Formula; Symmetry; Case; Method; Remark; Surface energy σ [J m-2]
(0001)-oriented rhombohedral Co₃Fe₄ surface; R3̄m, No. 166; 5.7 Å film; DFT (PBEsol); -; 2.76
(010)-oriented monoclinic Rh₂Y₂Zn surface; C2/c, No. 15; 10.6 Å film; r2SCAN meta-GGA; -; 1.48
(001)-oriented tetragonal GdNbO₄ surface; -; 8.3 Å film; SevenNet-l3i5 (machine-learned potential); -; 0.72
(112̄0)-oriented hexagonal ordered Ba₀.₅Ca₀.₅As surface; P6̄m2, No. 187; 11.8 Å film; DFT (PBEsol); -; 0.80
(100)-oriented tetragonal ordered ZrIn₀.₅Al₀.₅ surface; I4̄m2, No. 119; 6.2 Å film; PET-OMat-S (machine-learned potential); -; 1.44
(001)-oriented monoclinic As₂BaP surface; C2/m, No. 12; 4.5 Å film; PET-OMat-S (machine-learned potential); -; 0.30
(100)-oriented tetragonal Ni₂P₂Sc surface; I4/mmm, No. 139; 3.7 Å film; DFT (PBEsol); -; 1.80
(110)-oriented TiSi2-type Ge₂Ti surface; -; 8.6 Å film; DFT (PBEsol); -; 1.85
Ca2Ta2O7; C2/m; (110) surface, 5.4 Å film; DFT (PBEsol); -; 0.84
La2GaTe; Cmcm; (001) surface, 4.4 Å film; DFT (PBEsol); -; 0.87
(100)-oriented orthorhombic Co₃W surface; Pmmn, No. 59; 8.1 Å film; EAM (force field); -; 1.96
(001)-oriented orthorhombic AuHf₂Pd₂ surface; Cmcm, No. 63; 9.7 Å film; PET-MAD-S 1.6 (machine-learned potential); doubtful; 1.64
(100)-oriented tetragonal As₂BaIrRu surface; I4̄m2, No. 119; 4.1 Å film; PET-MAD-S 1.6 (machine-learned potential); -; 1.20
(110)-oriented cubic CaCoH₆Li surface; F4̄3m, No. 216; 9.4 Å film; r2SCAN meta-GGA; -; 0.63
(110)-oriented cubic GaMnRh₂ surface; Fm3̄m, No. 225; 4.2 Å film; HSE06 hybrid DFT; doubtful: it includes the strain energy of another functional's geometry; 1.87
(100)-oriented tetragonal HfSiTa surface; P4/nmm, No. 129; 9.5 Å film; DFT-LDA; doubtful: it includes the strain energy of another functional's geometry; 2.93
(100)-oriented monoclinic Au₆ScZr₂ surface; C2/m, No. 12; 4.3 Å film; r2SCAN+SOC; doubtful: it includes the strain energy of another functional's geometry; 1.76
TlNiO3; Pnma; (001) surface, 7.8 Å film; DFT (PBEsol); doubtful; 0.98
Sc5SeS5; C2/m; (100) surface, 16.4 Å film; HSE06 hybrid DFT; doubtful: it includes the strain energy of another functional's geometry; 1.46
(100)-oriented tetragonal ordered SrS₀.₂Se₀.₈ surface; I4/mmm, No. 139; 8.7 Å film; rMS-RPBEl; doubtful: it includes the strain energy of another functional's geometry; 0.65
(101̄0)-oriented trigonal Cu₂MgPd₃ surface; P3̄m1, No. 164; 14.7 Å film; DFT (PBEsol); -; 1.86
(100)-oriented orthorhombic NiSiV surface; Pnma, No. 62; 14.8 Å film; PET-OMat-S (machine-learned potential); -; 2.92
(100)-oriented orthorhombic CdMgSSe surface; Pmn2₁, No. 31; 6.2 Å film; HSE06 hybrid DFT; -; 0.43
(010)-oriented orthorhombic Al₃As₂P surface; Imm2, No. 44; 17.9 Å film; DFT-LDA; doubtful: it includes the strain energy of another functional's geometry; 0.92
(001)-oriented tetragonal As₂Zn surface; P4₃2₁2, No. 96; 19.3 Å film; SCAN+rVV10; doubtful: it includes the strain energy of another functional's geometry; 0.53
(010)-oriented monoclinic AlGaPSb surface; Cm, No. 8; 10.2 Å film; MACE-MPA-0 (machine-learned potential); -; 0.46
(010)-oriented monoclinic Fe₄NiPd₃ surface; C2/m, No. 12; 5.4 Å film; DFT (PBEsol); -; 2.25
Ti3Pt2PdZn2Al; Amm2; (010) surface, 12.8 Å film; DFT (PBEsol); -; 2.35
(010)-oriented monoclinic BiFO₃S surface; P2₁/m, No. 11; 10.6 Å film; r2SCAN meta-GGA; -; 0.32
(010)-oriented monoclinic Cs₄O₄Rh surface; C2/m, No. 12; 6.6 Å film; HISS; doubtful: it includes the strain energy of another functional's geometry; 0.34
(110)-oriented monoclinic Pb₂S₃Se₃Sn₄ surface; P2/m, No. 10; 10.8 Å film; PET-OMat-S (machine-learned potential); -; 0.27
(101̄1)-oriented α-B surface; -; 8.0 Å film; SOGGA; -; 2.64